At the r²SCAN level, a N interstitial (N_i) in Ni2Al3 (P-3m1) (metastable site, N coordinated by 4 Al, Ni host atoms relaxed off their lattice sites, 1.32 Å from nearest ideal Ni site) shows a minimum N-Al distance of 1.85 Å.